Simulation summary

- nickel subsulfide, (10-11) film, ca. 8 Å thick, outermost nickel exchanged for chromium: GGA-PBEsol density of states within about 0.2 eV of the Fermi level 0.588 states/eV per atom, spin polarisation near the Fermi level 11.08 %, largest spin moment on one atom 3.400 μB
- Nb$_2$Ti$_2$C$_3$N in I4/mmm: MACE-MPA-0 (machine-learned potential) transverse speed of sound in a polycrystal 5.347 km/s, elastic Debye temperature 802.5 K
- ZrW2N3 in Cmc21: GGA-PBEsol density of states within about 0.4 eV of the Fermi level 0.293 states/eV per atom
- SbVC$_2$ in R3m, sheet, 3-layer slab: HSE06 hybrid DFT (remark: doubtful) electron affinity 5.72 eV
- NaCrSe2 in R-3m: HSE06 hybrid DFT calculated band gap 1.43 eV
- ZnHgSSe in P3m1, (11-20) surface, film 6.2 angstroms in thickness: GGA-PBE mean distance to the nearest neighbour 2.387 Å, distance between the film's outermost nuclei 4.463 Å, shortest distance between two atoms 2.271 Å
- rock-salt CaTe in Fm-3m, (001) surface, 12.6 Å film: WC calculated smallest direct gap 1.824 eV
- Sn$_3$S$_2$ in P2$_1$/m, sheet, 1L: rev-vdW-DF2 formation energy -0.22 eV/atom
- Sn$_4$As$_3$ in R-3m, (10-11) surface, film 3.5 angstroms in thickness: GGA-PBEsol work function 4.42 eV
- Sr2Pt2Cd in Immm, (100) surface, 9.1 Å film: r2SCAN meta-GGA (remark: doubtful: it includes the strain energy of another functional's geometry) surface energy 0.80 J/m2
- HfTi3 in P4/mmm, Ta substituting for Hf, 1 in 8: DFT-LDA density of states within about 0.4 eV of the Fermi level 1.714 states/eV per atom
- cubic SrTiO3 in Pm-3m, Ni substituting for Ti, 1 in 8: HSE03 calculated widest gap near the Fermi level 1.588 eV, calculated gap between filled and empty levels 1.588 eV; vs observed: undoped SrTiO3 (Pm-3m): band gap 3.2 eV (bulk)
- InAlO$_3$ in C2/m: MACE-MPA-0 (machine-learned potential) bulk modulus 141 GPa
- Ga$_2$CO in R3m, (11-20) surface, film 4.9 angstroms in thickness: GGA-PBEsol mean distance to the nearest neighbour 1.900 Å, distance between the film's outermost nuclei 3.730 Å, shortest distance between two atoms 1.861 Å
- CsCNS in Pnma: GGA-PBEsol calculated smallest direct gap 4.299 eV
- Ru$_2$Pt in R32, Cu$_\text{Ru}$ (next to 6 Pt and 6 Ru), substitution level 1/16: r2SCAN meta-GGA lattice constant a 4.723 Å, lattice constant c 13.12 Å, mean distance from the doped site to its 12 nearest neighbours 2.713 Å, change in volume per atom -0.303 %